Simulation summary

Ba3Ge2N2 (P21/m), crystal structure from r2SCAN, cell edges b, a, c in order of increasing length by r2SCAN with spin–orbit coupling (remark: without dispersion, so weakly bound layers or chains may lie too far apart) → mean Fermi velocity 4.43 ×10⁵ m/s